First-principles data

Q: What does r²SCAN give for an O atom (bonded to 2 In and 1 Ga; 3.04 Å from the defect) at interstitial H (charge -1; as H on metal; nearest metals Zn at 1.6 Å, Zn at 1.7 Å, In at 3.2 Å, In at 3.4 Å and Zn at 3.4 Å) in amorphous InGaZnO4 of low density (5.53 g/cm³) (remark: such values missed their lab check; a learned potential made the glass; usually not the lowest form at this charge)?
A: The oxygen-17 quadrupolar coupling C_Q is 5.25 MHz and the EFG asymmetry parameter η is 0.59.

Q: What does harmonic transition-state theory on optB88-vdW//rev-vdW-DF2 give for the surface reaction AlH(ads) → Al(ads) + H(ads) on W(110) (remark: the same calculation in rev-vdW-DF2 missed its lab check on barriers)?
A: The log10 of the forward rate constant in s⁻¹ at 200 °C is 12.4, the log10 of the forward rate constant in s⁻¹ at 300 °C is 12.5, the log10 of the forward rate constant in s⁻¹ at 400 °C is 12.5 and the log10 of the reverse rate constant in s⁻¹ at 300 °C, per site at unit coverages is 10.2.

Task: estimate the HISS result for the oxygen vacancy near the interface of a HfO<sub>2</sub>/SiO<sub>2</sub> bilayer on (001)-oriented Si<sub>0.75</sub>Ge<sub>0.25</sub> strained to the lattice parameter of Si (0.7 Å into the amorphous SiO2 from interface 1, the upper (001) face of Si0.75Ge0.25 against SiO2, total charge 0, reaction: Si-Si + H2 → Si-H + H-Si) (remark: one path at one site in one model; the reactants have a lower arrangement; not checked against measurements).
Answer: E<sub>a</sub> (forward) 1.32 eV and E<sub>FS</sub> − E<sub>IS</sub> -1.35 eV

Task: estimate the rev-vdW-DF2//r²SCAN+rVV10 result for the reaction SiMe3(NMe2) → C5H14NSi* + H* (by C-H scission; SiMe3(NMe2) = (dimethylamino)trimethylsilane) on disordered RuO<sub>2</sub> layer on Ru(0001), with 3.8 OH per nm² (a model of ruthenium's native oxide) (1.57 nm² supercell) (remark: not checked against measurements; its electronic state is in doubt; one patch of a glass that a learned potential made).
Answer: reaction energy before product desorption, relative to the separated reactants -1.94 eV

Q: What does ωB97M-V/SMD//B3LYP-D4 give for the second intermediate in the aqueous cleavage of the Si-N bond of Si(CH3)(NH2)2-NHSiH3 (a cluster model of SiCN) by HF (3 further explicit waters, etchant at 1 mol/L, associative path; at this point: adduct)?
A: The Wiberg bond order (WBO) of the silicon–nitrogen bond to the leaving group is 0.76, the q<sub>IAO</sub>(central Si) is 1.66 e, the IAO charge on the leaving N is -1.17 e and the Wiberg bond index of the newly formed Si–O bond is 0.53.

Task: estimate the HSE06 on r²SCAN geometries result for an O atom (bonded to 1 In and 3 Zn; 3.31 Å from the defect) at an O vacancy holding one H (charge +1; as H on metal; the missing O was bonded to 1 In and 4 Zn; nearest metals Zn at 1.8 Å, Zn at 2.2 Å, In at 2.2 Å, Zn at 2.6 Å and Zn at 2.7 Å) in amorphous In-Zn oxide (In:Zn = 1:5) (remark: such values missed their lab check; a learned potential made the glass; the sign means little, as η is near 1).
Answer: oxygen-17 quadrupolar coupling C_Q -1.88 MHz

Task: estimate the r²SCAN on HSE06 geometries result for a defect pair of a substitutional germanium impurity at the silicon site and a substitutional phosphorus impurity at the silicon site in quartz (silicon dioxide) (space group P3<sub>2</sub>21) (charge 0, spin 1/2, about C1 symmetry, nucleus: Si with 4 O at 1.60 to 1.62 Å, 3.15 Å from the atom with the most spin) (remark: this charge is never the stable one).
Answer: N↑ − N↓ in the atom's Voronoi cell 0.005 electrons

Task: estimate the r²SCAN ΔSCF result for a defect pair of a substitutional boron dopant and a substitutional sulfur dopant in diamond cubic elemental silicon (space group Fd-3m) (charge +1, atom: S with 3 Si at 2.33 Å and 1 B at 3.00 Å, part of the defect) (remark: such values missed their lab check, which had only other elements; one k-point can split like atoms by about 0.3 eV).
Answer: initial-state contribution to the S 2p core-level shift relative to substitutional S on the Si site in charge state 0 0.33 eV

Task: estimate the PBE0-D3(BJ)//ωB97X-D3(BJ) result for gaseous FeOF (name: fluorooxoiron) (remark: not checked against measurements).
Answer: VDE (anion) 2.45 eV

Q: What does transition-state theory on r²SCAN+rVV10 give for (1,3-cyclohexadiene)(p-cymene)ruthenium adsorbed on a full inhibitor layer of acetic acid (bound by AcOH + NH2* → C2H3O2* + NH3; 4.3 per nm²) on amorphous Si<sub>3</sub>N<sub>4</sub> with 4.3 NH<sub>2</sub> and 4.3 NH per 100 Å² of surface (supercell area 1.16 nm², p<sub>gas</sub> = 10 Pa) (remark: not checked against measurements; one patch of a glass that a learned potential made; the slab has a lower form; with estimated vibrations)?
A: The base-10 logarithm of the equilibrium fractional coverage of the intact adsorbate at 250 °C, without reactions is -6.7.

Q: What does transition-state theory on HSE06-D3(BJ)//r²SCAN+rVV10 give for tricarbonyl(trimethylenemethane)ruthenium adsorbed on a full inhibitor layer of trimethoxy(propyl)silane (bound by Si(nPr)(OMe)3 + H* → SiC5H13O2* + CH4O; 2.5 per nm²) on a-HfO<sub>2</sub> slab with 6.7 surface OH per nm² (supercell area 1.19 nm², p<sub>gas</sub> = 10 Pa) (remark: not checked against measurements; one patch of a glass that a learned potential made; with estimated vibrations)?
A: The base-10 logarithm of the equilibrium fractional coverage of the intact adsorbate at 250 °C, without reactions is -9.5.

Q: What does DD-PBE0 on HSE06 geometries give for interstitial N in zinc-blende GaAs (space group F-43m) (charge 0, spin 1/2, about C2v symmetry)?
A: The summed spin population Σρ(As) is 0.82 electrons, the summed spin population Σρ(Ga) is 0.11 electrons and the summed spin population Σρ(N) is 0.07 electrons.

Q: What does RPBE//rev-vdW-DF2 give for C–N bond scission in CN* to give C* + N* on Ru(0001) at a precoverage of 5.9 N nm⁻² (surface cell area 1.02 nm²) (remark: not checked against measurements)?
A: The reaction energy E<sub>rxn</sub>, non-interacting separate adsorbates is 0.62 eV.

Task: estimate the PW6B95-D3(BJ)//ωB97X-D3(BJ) result for the prereaction complex for MoOCl<sub>4</sub>(g) + Si(NH<sub>2</sub>)(OSiH<sub>3</sub>)<sub>3</sub>(g) → MoO(NH<sub>2</sub>)Cl<sub>3</sub>(g) + SiCl(OSiH<sub>3</sub>)<sub>3</sub>(g) (singlet; second reactant: a molecular model of an amino group on oxide; surface modeled: silicon oxynitride) (remark: not checked against measurements).
Answer: enthalpy at 298 K with respect to the infinitely separated reactants -87.9 kJ/mol

Q: What does r²SCAN give for Pt on Hf's site in HfZrO4 (space group Pc) (net spin 1 μB at charge -5 and 0 μB at charge -6) (remark: it has rearranged away from the named sites; one charge is never the lowest (negative U); an unsure charge correction; such barriers missed their lab check, and real ones can be far lower)?
A: The electron capture barrier E<sub>b</sub> (classical, CCD, initial charge state q = -5) is 0.00 eV and the Marcus barrier for conduction-band electron capture by the -5 charge state is 0.00 eV.

Task: estimate the DFT-LDA result for a parallel bilayer of CdBr2 on InSe midway between AbbA BcA and AbbA CaB stacking (stacking order: bottom → top, anions: uppercase, in-plane lattices: strained to match) (remark: not checked against measurements).
Answer: stacking energy ΔE referenced to AbbA BcA 15.95 meV per unit cell, vertical distance between the nearest atomic planes of adjacent layers 3.128 Å and potential step ΔV (upper minus lower vacuum) 76.4 mV